Relaxed structures from a DFT study of Cu substituting for Ni at the coincidence interface of NiAl(110) with N-terminated wurtzite AlN(000-1)

They can include metastable forms and reference structures, such as a clean host or a free molecule. Learned potentials proposed many of the starting structures, and made any amorphous part.

A periodic cell (Al98CuN44Ni53), relaxed in r2SCAN with the first 38 atoms held:
196
Lattice="0 8.0993 0 -11.4542 0 0 0.2327 -0.3445 24.4566" pbc="T T T"
N -10.831 3.317 20.547
N -6.683 7.758 20.545
N -9.78 0.406 20.621
N -1.451 1.138 20.65
N -4.585 1.871 20.622
N -7.696 2.583 20.568
N -2.509 4.079 20.589
N -5.62 4.825 20.615
N -8.712 5.543 20.612
N -0.382 6.274 20.596
N -3.549 7.023 20.559
Al -2.155 5.847 21.09
Al -3.206 0.655 21.216
Al -6.334 1.389 21.159
Al -9.443 2.183 21.192
Al -1.115 2.923 21.241
Al -10.458 5.036 21.162
Al -5.301 6.611 21.161
Al -0.059 -0.08 21.291
Al -4.247 3.633 21.283
Al -7.349 4.309 21.256
Al -8.4 7.311 21.261
Ni -6.362 7.704 23.45
Ni -9.267 3.592 23.529
Ni -3.523 7.71 23.565
Al -10.706 1.596 23.739
Al -7.821 1.606 23.709
Al -4.938 1.633 23.685
Al -2.098 1.623 23.724
Ni -6.432 3.643 23.675
Ni -0.684 3.629 23.657
Ni -3.584 3.658 23.727
Al -7.819 5.661 23.746
Ni -9.199 7.661 23.707
Ni -0.631 7.693 23.741
Al -10.674 5.668 23.791
Al -4.978 5.652 23.759
Al -2.094 5.662 23.805
Al -10.911 3.972 1.224
Al -8.073 3.972 1.227
Al -8.021 8.029 1.224
Al -5.207 8.042 1.18
Al -2.359 8.036 1.233
Ni -9.476 1.928 1.267
Ni -0.913 1.948 1.295
Ni -6.619 1.976 1.267
Ni -3.779 1.979 1.297
Al -5.209 3.985 1.267
Al -2.334 3.986 1.257
Ni -9.459 6.003 1.325
Ni -6.631 5.991 1.333
Ni -3.793 6.014 1.3
Ni -0.89 6.008 1.301
Al -10.906 8.025 1.268
Ni -6.606 8.032 3.247
Al -10.937 1.954 3.277
Al -8.055 1.953 3.274
Al -5.182 1.956 3.28
Al -2.342 1.955 3.296
Ni -9.498 3.977 3.257
Ni -6.622 3.984 3.308
Ni -3.758 3.981 3.32
Ni -0.912 3.972 3.278
Al -10.932 5.999 3.313
Al -8.058 6.004 3.326
Al -5.187 6.006 3.321
Al -2.334 6.003 3.312
Ni -9.487 8.028 3.291
Ni -3.771 8.031 3.255
Ni -0.923 8.028 3.277
Ni -9.525 1.941 5.25
Ni -6.586 1.954 5.243
Al -10.949 -0.07 5.295
Al -2.35 -0.071 5.325
Ni -3.75 1.963 5.319
Ni -0.937 1.952 5.308
Al -10.949 3.981 5.306
Al -8.078 3.98 5.289
Al -5.181 3.978 5.343
Ni -9.529 6.012 5.345
Ni -6.605 5.975 5.338
Ni -3.744 5.991 5.345
Al -8.038 8.017 5.28
Al -5.178 8.021 5.307
Al -2.323 3.983 5.365
Ni -0.917 6.02 5.358
Al -8.041 1.95 7.171
Ni -9.51 -0.078 7.261
Ni -6.599 -0.1 7.309
Ni -0.898 -0.06 7.33
Al -10.97 1.982 7.308
Al -5.205 1.965 7.325
Ni -9.498 3.96 7.28
Ni -6.668 3.999 7.331
Al -8.08 6.008 7.323
Ni -3.762 -0.055 7.374
Al -2.34 1.953 7.408
Ni -3.769 3.981 7.42
Ni -0.904 3.974 7.412
Al -10.925 5.952 7.419
Al -5.186 6.008 7.376
Al -2.317 6 7.417
Ni -9.43 1.923 9.08
Al -8.055 0.045 9.248
Ni -6.762 2.061 9.211
Al -10.825 -0.063 9.302
Al -2.265 -0.083 9.351
Al -5.264 -0.037 9.37
Ni -3.907 1.961 9.448
Ni -10.818 3.917 9.393
Al -2.335 3.929 9.413
Al -8.25 3.995 9.394
Al -5.321 4.035 9.365
Ni -9.452 6.111 9.433
Ni -6.724 6.092 9.384
Ni -0.795 1.857 9.473
Ni -3.755 6.015 9.472
Ni -0.8 5.968 9.537
Ni -3.677 -0.075 11.194
Al -10.237 2.284 11.185
Cu -0.679 -0.118 11.305
Al -5.754 1.954 11.289
Ni -0.911 3.578 11.28
Ni -4 3.861 11.306
Ni -6.838 4.35 11.272
Al -10.707 5.332 11.298
Al -8.084 6.493 11.315
Al -2.293 5.83 11.412
Al -5.215 6.125 11.354
Al -2.532 1.932 11.494
N -9.53 2.164 12.976
N -8.354 7.257 13.04
N -3.152 0.769 13.095
N -6.257 1.458 13.066
N -0.093 -0.044 13.203
N -1.177 2.906 13.193
N -7.364 4.38 13.189
N -10.492 5.169 13.181
N -5.27 6.578 13.206
N -4.217 3.659 13.281
N -2.156 5.88 13.29
Al -9.781 0.381 13.604
Al -7.731 2.616 13.584
Al -10.866 3.379 13.7
Al -3.526 7.09 13.739
Al -6.634 7.797 13.664
Al -1.396 1.138 13.807
Al -4.55 1.915 13.786
Al -2.502 4.118 13.797
Al -5.623 4.801 13.772
Al -8.727 5.535 13.775
Al -0.415 6.337 13.803
N -9.763 0.388 15.544
N -7.71 2.59 15.541
N -10.816 3.342 15.605
N -8.736 5.549 15.645
N -3.534 7.056 15.646
N -6.664 7.774 15.579
N -1.446 1.137 15.673
N -4.568 1.865 15.658
N -2.484 4.088 15.693
N -5.617 4.814 15.664
N -0.397 6.289 15.686
Al -0.044 -0.046 16.219
Al -6.333 1.424 16.184
Al -9.435 2.138 16.165
Al -1.108 2.901 16.232
Al -4.238 3.636 16.233
Al -7.363 4.342 16.193
Al -10.476 5.094 16.227
Al -2.155 5.853 16.233
Al -5.29 6.583 16.194
Al -8.402 7.317 16.189
Al -3.192 0.696 16.257
N -0.065 -0.02 18.121
N -3.197 0.722 18.143
N -6.327 1.445 18.086
N -9.444 2.164 18.072
N -1.117 2.912 18.119
N -4.251 3.653 18.126
N -7.368 4.375 18.099
N -10.475 5.115 18.12
N -2.158 5.87 18.134
N -5.296 6.6 18.095
N -8.418 7.332 18.088
Al -9.78 0.421 18.714
Al -1.445 1.162 18.735
Al -4.587 1.902 18.71
Al -7.707 2.622 18.671
Al -10.823 3.35 18.668
Al -2.504 4.097 18.693
Al -5.627 4.839 18.701
Al -8.726 5.572 18.7
Al -0.395 6.315 18.69
Al -3.551 7.056 18.671
Al -6.676 7.786 18.657

A periodic cell (Al98CuN44Ni53), relaxed in r2SCAN with the first 38 atoms held:
196
Lattice="0 8.0993 0 -11.4542 0 0 0.2327 -0.3445 24.4566" pbc="T T T"
N -10.831 3.317 20.547
N -6.683 7.758 20.545
N -9.78 0.406 20.621
N -1.451 1.138 20.65
N -4.585 1.871 20.622
N -7.696 2.583 20.568
N -2.509 4.079 20.589
N -5.62 4.825 20.615
N -8.712 5.543 20.612
N -0.382 6.274 20.596
N -3.549 7.023 20.559
Al -2.155 5.847 21.09
Al -3.206 0.655 21.216
Al -6.334 1.389 21.159
Al -9.443 2.183 21.192
Al -1.115 2.923 21.241
Al -10.458 5.036 21.162
Al -5.301 6.611 21.161
Al -0.059 -0.08 21.291
Al -4.247 3.633 21.283
Al -7.349 4.309 21.256
Al -8.4 7.311 21.261
Ni -6.362 7.704 23.45
Ni -9.267 3.592 23.529
Ni -3.523 7.71 23.565
Al -10.706 1.596 23.739
Al -7.821 1.606 23.709
Al -4.938 1.633 23.685
Al -2.098 1.623 23.724
Ni -6.432 3.643 23.675
Ni -0.684 3.629 23.657
Ni -3.584 3.658 23.727
Al -7.819 5.661 23.746
Ni -9.199 7.661 23.707
Ni -0.631 7.693 23.741
Al -10.674 5.668 23.791
Al -4.978 5.652 23.759
Al -2.094 5.662 23.805
Al -10.908 3.974 1.224
Al -8.071 3.975 1.227
Al -8.018 8.031 1.224
Al -5.205 8.044 1.183
Al -2.357 8.039 1.235
Ni -9.473 1.93 1.269
Ni -6.617 1.979 1.268
Ni -3.779 1.981 1.298
Ni -0.91 1.95 1.297
Al -5.208 3.988 1.266
Al -2.332 3.988 1.256
Ni -9.457 6.006 1.326
Ni -6.63 5.994 1.333
Ni -3.792 6.017 1.3
Ni -0.888 6.011 1.302
Al -10.904 8.028 1.269
Al -10.93 1.961 3.279
Al -8.051 1.959 3.277
Al -5.181 1.963 3.283
Al -2.338 1.963 3.296
Ni -9.493 3.985 3.258
Ni -6.62 3.991 3.304
Ni -3.756 3.988 3.315
Ni -0.905 3.98 3.275
Al -10.926 6.007 3.314
Al -8.053 6.012 3.328
Al -5.185 6.014 3.321
Al -2.332 6.011 3.31
Ni -9.482 8.034 3.291
Ni -6.606 8.039 3.254
Ni -3.768 8.039 3.26
Ni -0.916 8.035 3.28
Ni -6.586 1.963 5.25
Al -10.938 -0.059 5.301
Al -8.039 -0.069 5.292
Al -5.172 -0.066 5.316
Al -2.342 -0.059 5.329
Ni -9.517 1.957 5.255
Ni -3.745 1.973 5.319
Ni -0.927 1.967 5.304
Al -10.941 3.993 5.311
Al -8.069 3.991 5.293
Al -5.178 3.989 5.336
Ni -9.517 6.021 5.345
Ni -6.599 5.991 5.34
Ni -3.741 6.005 5.344
Ni -0.914 6.029 5.349
Al -2.32 3.994 5.357
Al -8.04 1.965 7.186
Ni -9.511 -0.068 7.293
Ni -6.594 -0.078 7.321
Ni -0.887 -0.047 7.337
Al -10.951 1.989 7.303
Al -5.192 1.973 7.328
Ni -9.48 3.987 7.293
Ni -6.648 4.009 7.329
Al -8.066 6.025 7.325
Ni -3.741 -0.043 7.392
Al -2.336 1.965 7.4
Ni -3.77 3.994 7.403
Ni -0.917 3.985 7.403
Al -10.923 5.979 7.396
Al -5.177 6.025 7.379
Al -2.317 6.014 7.409
Ni -9.426 1.941 9.115
Ni -6.741 2.065 9.214
Al -8.045 0.058 9.265
Al -10.83 -0.063 9.358
Al -2.232 -0.076 9.38
Al -5.249 -0.025 9.376
Ni -0.812 1.893 9.427
Cu -10.818 3.937 9.383
Al -2.359 3.948 9.413
Al -8.192 4.002 9.384
Al -5.296 4.043 9.366
Ni -9.436 6.103 9.415
Ni -6.706 6.104 9.391
Ni -3.875 1.966 9.456
Ni -3.744 6.038 9.478
Ni -0.818 5.954 9.487
Ni -3.673 -0.052 11.207
Al -10.358 2.113 11.226
Ni -0.655 -0.073 11.292
Al -5.735 1.948 11.294
Ni -0.914 3.653 11.265
Ni -3.98 3.843 11.311
Ni -6.809 4.343 11.273
Al -10.757 5.489 11.315
Al -8.08 6.468 11.315
Al -2.249 5.913 11.416
Al -5.197 6.13 11.359
Al -2.428 1.9 11.492
N -9.548 2.149 12.983
N -8.357 7.247 13.038
N -3.16 0.763 13.111
N -6.262 1.453 13.064
N -0.093 -0.049 13.193
N -1.183 2.902 13.169
N -7.372 4.375 13.18
N -10.504 5.173 13.179
N -5.274 6.572 13.209
N -4.226 3.657 13.277
N -2.166 5.879 13.301
Al -9.784 0.367 13.614
Al -7.744 2.61 13.573
Al -10.87 3.381 13.69
Al -3.534 7.088 13.749
Al -6.639 7.792 13.662
Al -1.398 1.128 13.802
Al -4.551 1.912 13.785
Al -2.509 4.115 13.787
Al -5.631 4.796 13.772
Al -8.736 5.529 13.774
Al -0.427 6.339 13.807
N -9.768 0.381 15.55
N -7.716 2.587 15.535
N -10.823 3.341 15.598
N -8.741 5.545 15.644
N -6.669 7.771 15.578
N -1.448 1.135 15.67
N -4.573 1.863 15.659
N -2.488 4.084 15.688
N -5.623 4.811 15.664
N -0.403 6.289 15.689
N -3.54 7.053 15.654
Al -0.049 -0.048 16.224
Al -6.339 1.422 16.181
Al -9.441 2.135 16.16
Al -1.112 2.898 16.229
Al -4.242 3.633 16.232
Al -7.368 4.336 16.192
Al -10.481 5.092 16.226
Al -2.161 5.849 16.233
Al -5.296 6.58 16.196
Al -8.405 7.312 16.191
Al -3.196 0.695 16.256
N -0.068 -0.021 18.123
N -3.199 0.721 18.142
N -6.33 1.443 18.085
N -9.447 2.162 18.069
N -1.119 2.91 18.118
N -4.253 3.651 18.125
N -7.37 4.372 18.098
N -10.478 5.114 18.119
N -2.16 5.867 18.134
N -5.299 6.599 18.097
N -8.42 7.33 18.09
Al -9.782 0.42 18.714
Al -1.447 1.161 18.736
Al -4.589 1.901 18.709
Al -7.71 2.62 18.671
Al -10.825 3.349 18.667
Al -2.506 4.095 18.693
Al -5.63 4.837 18.701
Al -8.728 5.57 18.7
Al -0.397 6.313 18.69
Al -3.553 7.055 18.67
Al -6.679 7.784 18.658

A periodic cell (Al98CuN44Ni53), relaxed in r2SCAN with the first 38 atoms held:
196
Lattice="0 8.0993 0 -11.4542 0 0 0.2327 -0.3445 24.4566" pbc="T T T"
N -10.831 3.317 20.547
N -6.683 7.758 20.545
N -9.78 0.406 20.621
N -1.451 1.138 20.65
N -4.585 1.871 20.622
N -7.696 2.583 20.568
N -2.509 4.079 20.589
N -5.62 4.825 20.615
N -8.712 5.543 20.612
N -0.382 6.274 20.596
N -3.549 7.023 20.559
Al -2.155 5.847 21.09
Al -3.206 0.655 21.216
Al -6.334 1.389 21.159
Al -9.443 2.183 21.192
Al -1.115 2.923 21.241
Al -10.458 5.036 21.162
Al -5.301 6.611 21.161
Al -0.059 -0.08 21.291
Al -4.247 3.633 21.283
Al -7.349 4.309 21.256
Al -8.4 7.311 21.261
Ni -6.362 7.704 23.45
Ni -9.267 3.592 23.529
Ni -3.523 7.71 23.565
Al -10.706 1.596 23.739
Al -7.821 1.606 23.709
Al -4.938 1.633 23.685
Al -2.098 1.623 23.724
Ni -6.432 3.643 23.675
Ni -0.684 3.629 23.657
Ni -3.584 3.658 23.727
Al -7.819 5.661 23.746
Ni -9.199 7.661 23.707
Ni -0.631 7.693 23.741
Al -10.674 5.668 23.791
Al -4.978 5.652 23.759
Al -2.094 5.662 23.805
Al -10.907 3.973 1.223
Al -8.07 3.973 1.226
Al -8.017 8.029 1.223
Al -5.205 8.041 1.182
Al -2.357 8.037 1.232
Ni -9.471 1.929 1.266
Ni -0.91 1.949 1.294
Ni -6.616 1.976 1.266
Ni -3.778 1.979 1.296
Al -5.207 3.986 1.267
Al -2.333 3.986 1.255
Ni -9.454 6.004 1.327
Ni -6.629 5.99 1.333
Ni -3.792 6.015 1.3
Ni -0.888 6.009 1.303
Al -10.903 8.026 1.267
Al -10.929 1.956 3.273
Al -8.048 1.954 3.273
Al -5.179 1.957 3.281
Al -2.339 1.957 3.291
Ni -9.49 3.979 3.254
Ni -6.617 3.984 3.309
Ni -3.754 3.983 3.318
Ni -0.907 3.975 3.273
Al -10.925 6.002 3.313
Al -8.052 6.006 3.33
Al -5.184 6.008 3.323
Al -2.33 6.006 3.312
Ni -9.479 8.031 3.292
Ni -6.603 8.032 3.251
Ni -3.767 8.033 3.256
Ni -0.917 8.03 3.275
Ni -9.513 1.947 5.245
Ni -6.582 1.958 5.248
Al -10.936 -0.068 5.295
Al -5.166 -0.074 5.307
Al -2.342 -0.07 5.324
Ni -3.742 1.968 5.317
Ni -0.928 1.952 5.292
Al -10.945 3.983 5.299
Al -8.068 3.985 5.292
Al -5.178 3.983 5.341
Ni -6.599 5.983 5.347
Ni -3.735 5.992 5.347
Al -8.037 8.021 5.289
Al -2.308 3.986 5.361
Ni -9.519 6.013 5.35
Ni -0.906 6.022 5.354
Al -8.036 1.956 7.182
Ni -9.516 -0.081 7.287
Ni -6.584 -0.08 7.296
Ni -0.882 -0.061 7.327
Al -10.957 1.977 7.29
Al -5.193 1.97 7.33
Ni -9.507 3.96 7.26
Ni -6.657 4.007 7.34
Al -8.064 6.017 7.337
Ni -3.742 -0.052 7.384
Al -2.328 1.957 7.39
Ni -3.75 3.985 7.39
Ni -0.885 3.975 7.434
Al -10.911 5.959 7.418
Al -5.182 6.014 7.385
Al -2.308 6.004 7.409
Ni -9.446 1.927 9.086
Al -8.035 0.062 9.228
Ni -6.749 2.088 9.235
Al -8.261 3.995 9.337
Al -5.267 4.027 9.34
Al -10.834 -0.061 9.365
Al -2.225 -0.079 9.364
Al -5.247 -0.044 9.354
Ni -0.802 1.908 9.411
Ni -3.854 1.957 9.438
Ni -10.789 3.929 9.414
Al -2.346 3.946 9.413
Ni -9.438 6.118 9.442
Ni -0.806 5.948 9.491
Ni -3.735 6.024 9.473
Ni -6.725 6.069 9.458
Ni -3.669 -0.031 11.191
Al -10.327 2.194 11.198
Ni -0.682 -0.051 11.288
Al -5.677 1.832 11.277
Ni -0.909 3.633 11.258
Ni -3.993 3.846 11.307
Cu -6.791 4.256 11.275
Al -10.731 5.408 11.3
Al -8.114 6.58 11.311
Al -2.24 5.922 11.411
Al -5.166 6.177 11.358
Al -2.426 1.905 11.492
N -9.544 2.161 12.975
N -3.168 0.765 13.118
N -6.26 1.453 13.064
N -8.36 7.261 13.052
N -0.1 -0.043 13.188
N -1.19 2.907 13.173
N -7.374 4.379 13.189
N -10.502 5.173 13.178
N -5.285 6.566 13.212
N -4.234 3.664 13.275
N -2.168 5.882 13.295
Al -9.796 0.383 13.609
Al -7.743 2.61 13.581
Al -10.875 3.382 13.691
Al -3.537 7.09 13.746
Al -6.637 7.796 13.673
Al -1.404 1.13 13.801
Al -4.554 1.919 13.789
Al -2.515 4.12 13.786
Al -5.632 4.799 13.787
Al -8.739 5.533 13.774
Al -0.425 6.343 13.796
N -9.771 0.387 15.547
N -7.717 2.588 15.539
N -10.825 3.343 15.598
N -8.742 5.548 15.643
N -6.669 7.773 15.584
N -1.451 1.137 15.67
N -4.575 1.867 15.662
N -2.491 4.087 15.686
N -5.625 4.812 15.673
N -0.404 6.291 15.683
N -3.543 7.054 15.652
Al -0.052 -0.046 16.22
Al -6.339 1.424 16.186
Al -9.444 2.138 16.163
Al -1.115 2.9 16.229
Al -4.242 3.635 16.237
Al -7.372 4.339 16.195
Al -10.484 5.095 16.224
Al -2.161 5.851 16.23
Al -5.296 6.582 16.201
Al -8.409 7.316 16.191
Al -3.197 0.696 16.255
N -0.069 -0.02 18.121
N -3.2 0.721 18.142
N -6.331 1.445 18.088
N -9.449 2.164 18.07
N -1.121 2.912 18.117
N -4.254 3.653 18.128
N -7.372 4.374 18.099
N -10.479 5.115 18.117
N -2.16 5.869 18.133
N -5.3 6.6 18.1
N -8.422 7.332 18.089
Al -9.783 0.421 18.714
Al -1.448 1.162 18.735
Al -4.589 1.902 18.71
Al -7.711 2.621 18.672
Al -10.826 3.35 18.667
Al -2.506 4.097 18.694
Al -5.631 4.838 18.703
Al -8.73 5.572 18.7
Al -0.398 6.315 18.69
Al -3.553 7.056 18.671
Al -6.68 7.786 18.659

A periodic cell (Al98CuN44Ni53), relaxed in r2SCAN with the first 38 atoms held:
196
Lattice="0 8.0993 0 -11.4542 0 0 0.2327 -0.3445 24.4566" pbc="T T T"
N -10.831 3.317 20.547
N -6.683 7.758 20.545
N -9.78 0.406 20.621
N -1.451 1.138 20.65
N -4.585 1.871 20.622
N -7.696 2.583 20.568
N -2.509 4.079 20.589
N -5.62 4.825 20.615
N -8.712 5.543 20.612
N -0.382 6.274 20.596
N -3.549 7.023 20.559
Al -2.155 5.847 21.09
Al -3.206 0.655 21.216
Al -6.334 1.389 21.159
Al -9.443 2.183 21.192
Al -1.115 2.923 21.241
Al -10.458 5.036 21.162
Al -5.301 6.611 21.161
Al -0.059 -0.08 21.291
Al -4.247 3.633 21.283
Al -7.349 4.309 21.256
Al -8.4 7.311 21.261
Ni -6.362 7.704 23.45
Ni -9.267 3.592 23.529
Ni -3.523 7.71 23.565
Al -10.706 1.596 23.739
Al -7.821 1.606 23.709
Al -4.938 1.633 23.685
Al -2.098 1.623 23.724
Ni -6.432 3.643 23.675
Ni -0.684 3.629 23.657
Ni -3.584 3.658 23.727
Al -7.819 5.661 23.746
Ni -9.199 7.661 23.707
Ni -0.631 7.693 23.741
Al -10.674 5.668 23.791
Al -4.978 5.652 23.759
Al -2.094 5.662 23.805
Al -10.909 3.975 1.226
Al -8.072 3.975 1.228
Al -8.018 8.032 1.224
Al -5.205 8.045 1.183
Al -2.357 8.04 1.234
Ni -9.474 1.932 1.269
Ni -6.617 1.98 1.269
Ni -3.777 1.982 1.299
Ni -0.91 1.951 1.297
Al -5.206 3.989 1.268
Al -2.331 3.989 1.258
Ni -9.457 6.008 1.327
Ni -6.63 5.994 1.333
Ni -3.791 6.017 1.3
Ni -0.888 6.013 1.302
Al -10.905 8.029 1.269
Al -10.933 1.962 3.28
Al -8.053 1.959 3.278
Al -5.178 1.963 3.282
Al -2.337 1.963 3.298
Ni -9.495 3.985 3.261
Ni -6.62 3.991 3.307
Ni -3.752 3.988 3.32
Ni -0.907 3.981 3.282
Al -10.927 6.006 3.315
Al -8.055 6.012 3.328
Al -5.184 6.013 3.32
Al -2.33 6.01 3.312
Ni -9.484 8.036 3.291
Ni -6.604 8.038 3.252
Ni -3.766 8.038 3.26
Ni -0.918 8.035 3.279
Ni -6.579 1.961 5.244
Al -10.94 -0.062 5.3
Al -8.039 -0.072 5.288
Al -5.167 -0.067 5.313
Al -2.344 -0.062 5.329
Ni -9.524 1.951 5.255
Ni -3.74 1.976 5.325
Ni -0.93 1.959 5.308
Al -10.946 3.991 5.32
Al -8.073 3.99 5.293
Al -5.18 3.989 5.336
Ni -9.525 6.02 5.349
Ni -6.601 5.99 5.337
Ni -3.736 6 5.343
Al -2.31 3.993 5.373
Ni -0.91 6.027 5.354
Al -8.029 1.962 7.167
Ni -9.52 -0.066 7.289
Ni -6.587 -0.078 7.309
Ni -0.888 -0.049 7.329
Al -10.966 1.998 7.308
Al -5.195 1.978 7.33
Ni -9.487 3.973 7.293
Ni -6.659 4.015 7.334
Al -8.066 6.028 7.32
Ni -3.735 -0.035 7.395
Al -2.33 1.974 7.414
Ni -3.78 3.995 7.395
Al -10.914 5.968 7.421
Al -5.177 6.029 7.37
Al -2.315 6.017 7.414
Ni -0.894 3.992 7.463
Ni -9.416 1.951 9.066
Ni -6.755 2.088 9.215
Al -8.039 0.072 9.251
Al -2.228 -0.054 9.383
Al -10.835 -0.041 9.357
Al -5.258 -0.009 9.37
Al -8.237 4.021 9.404
Al -2.391 3.968 9.408
Al -5.306 4.05 9.365
Ni -9.41 6.149 9.412
Ni -6.697 6.109 9.38
Ni -0.798 1.933 9.466
Ni -3.884 1.975 9.459
Ni -10.763 3.955 9.452
Ni -0.825 5.954 9.492
Ni -3.768 6.06 9.469
Ni -3.697 -0.033 11.206
Al -10.216 2.19 11.176
Ni -0.658 -0.094 11.289
Al -5.745 1.955 11.294
Cu -0.875 3.675 11.26
Ni -3.998 3.843 11.312
Ni -6.817 4.355 11.272
Al -10.703 5.535 11.284
Al -8.056 6.505 11.311
Al -2.277 5.989 11.398
Al -5.203 6.137 11.36
Al -2.442 1.899 11.502
N -9.537 2.158 12.973
N -8.356 7.254 13.039
N -3.164 0.762 13.117
N -6.263 1.456 13.068
N -0.094 -0.05 13.193
N -1.188 2.895 13.17
N -7.372 4.377 13.182
N -10.51 5.166 13.155
N -5.276 6.574 13.212
N -4.227 3.657 13.278
N -2.166 5.87 13.279
Al -9.787 0.373 13.605
Al -7.736 2.614 13.581
Al -10.869 3.376 13.693
Al -3.534 7.085 13.747
Al -6.638 7.795 13.668
Al -1.399 1.121 13.801
Al -4.554 1.912 13.787
Al -2.514 4.114 13.792
Al -5.631 4.798 13.771
Al -8.739 5.53 13.763
Al -0.426 6.336 13.794
N -9.768 0.385 15.544
N -7.716 2.588 15.538
N -10.822 3.34 15.595
N -8.745 5.545 15.636
N -6.668 7.771 15.581
N -1.449 1.133 15.67
N -4.573 1.863 15.661
N -2.487 4.084 15.688
N -5.624 4.81 15.664
N -0.403 6.285 15.68
N -3.537 7.049 15.651
Al -0.049 -0.05 16.218
Al -6.338 1.422 16.184
Al -9.44 2.135 16.163
Al -1.113 2.896 16.229
Al -4.243 3.633 16.233
Al -7.37 4.339 16.19
Al -10.482 5.092 16.224
Al -2.158 5.848 16.234
Al -5.295 6.579 16.196
Al -8.407 7.313 16.187
Al -3.195 0.693 16.255
N -0.067 -0.023 18.12
N -3.199 0.72 18.142
N -6.331 1.444 18.087
N -9.448 2.162 18.07
N -1.119 2.91 18.117
N -4.253 3.651 18.125
N -7.371 4.373 18.097
N -10.478 5.113 18.116
N -2.159 5.867 18.134
N -5.299 6.598 18.097
N -8.421 7.33 18.087
Al -9.782 0.419 18.714
Al -1.447 1.16 18.735
Al -4.589 1.901 18.71
Al -7.71 2.621 18.671
Al -10.825 3.349 18.668
Al -2.506 4.095 18.694
Al -5.63 4.837 18.701
Al -8.729 5.571 18.7
Al -0.397 6.313 18.691
Al -3.553 7.054 18.671
Al -6.679 7.784 18.658
